perovskite CaTiO3 with 4 Sr for Ca and 4 Zr for Ti in 8 formula units, one quasi-random cell, stress-free, space group P1, pseudocubic axes a ≤ b ≤ c; LDA (remark: not checked against measurements; the perovskite cell's tilts and polarity may come from its cation order); largest cell-angle deviation Δθ_max from 90° 0.1 °